DFT results

[r²SCAN+rVV10] hydroxylated α-cristobalite SiO₂(101) (single silanols, 4.9 OH/nm²), band of the O-C stretch of CH3 bonded to O (the 3rd highest in wavenumber of 3 such; one mode per cell) at the reacting site before the step O-Hf(OMe)3* + H2S → O-Hf(OMe)2(SH)* + MeOH (earlier: Hf(OMe)4 monomer binds at O-H and loses OMe as MeOH), 1.6 nm² surface cell (remark: not checked against measurements): IR intensity per cell with the field normal to the surface = 0.6 km/mol
[r2SCAN meta-GGA] amorphous gallium-zinc oxide (2:1 Ga:Zn), Ga atom (bonded to 5 O; 3.61 Å from the defect) at an O vacancy (charge 0; the missing O was bonded to 2 Ga and 2 Zn; nearest metals Zn at 1.6 Å, Zn at 1.6 Å, Ga at 1.9 Å, Ga at 2.5 Å and Ga at 3.5 Å) (remark: not checked against measurements; a learned potential made the glass; with the core hole its sign may differ): initial-state Ga 1s core-level binding energy shift relative to the Ga average in the defect-free film = -0.35 eV, initial-state gallium 1s core-electron binding energy minus that of the same atom without the defect = 0.10 eV
[TASK on r²SCAN geometries] Sn-doped AlP (F-43m, 6.25% of Al sites substituted, 1.5×10²¹ cm⁻³), neutral dopants on a regular lattice, r2SCAN cell of the dopant-free crystal, SOC off (remark: the same calculation in HSE06 missed its lab check): theoretical Eg(doped) − Eg(undoped), taken between host-like band edges = -0.072 eV
[r²SCAN+rVV10] a rearranged form of bare C54-TiSi2(001), after adsorbing 23.0 O per nm², 1.57 nm² cell (remark: a rebuilt layer, which a real surface needn't reach; from a provisional projection): bond-averaged O-Si ICOHP for added O atoms with Si coordination number 2 = -8.96 eV, avg. O-Si bond order from ICOBI, added O on 2 Si = 0.75
[PBE0-D3(BJ)//ωB97X-D3(BJ)] reactant complex of the gas-phase protolysis Sc(Me-amd)3 + N2H4 → Sc(Me-amd)2(NH2NH) + HMe-amd, singlet; HMe-amd: N,N'-dimethylacetamidine, Me-amd: N,N'-dimethylacetamidinate (remark: not checked against measurements): enthalpy relative to the separated reactants at 298 K = -55.3 kJ/mol
[RPBE on rescaled r²SCAN geometries] CuPd in Pm3̄m, #221, brittle cleavage parallel to the (100) crystallographic plane, cleavage between adjacent Cu and Pd planes spaced 1.49 Å apart (remark: not checked against measurements): work of cleavage into two relaxed (1×1) surfaces = 2.76 J/m2, sum of the unrelaxed surface energies of the two cleavage faces (γ1 + γ2) = 2.78 J/m2, maximum traction under rigid separation (estimated at the r2SCAN peak-traction opening) = 18.4 GPa
[HSE06 hybrid DFT] As vacancy near the interface of pseudomorphic Al₀.₂₅Ga₀.₇₅As on GaAs(001), 0.7-Å depth into GaAs relative to interface 1, bonded to 4 Ga atoms (remark: one site in one model; this method missed its lab check): isotropic hyperfine coupling constant A_iso of the 69Ga nucleus with the most spin density, charge state 0 = 1862.4 MHz
[r²SCAN+rVV10//rev-vdW-DF2] NH₃(ads) on Ni₂Al₃(101̄1) with Al termination (remark: the same calculation in rev-vdW-DF2 missed its lab check on binding energies): harmonic Gibbs free energy of adsorption at 10 Pa and 200 °C = -0.12 eV, harmonic Gibbs free energy of adsorption at 10 Pa and 300 °C = 0.10 eV, harmonic Gibbs free energy of adsorption at 10 Pa and 400 °C = 0.31 eV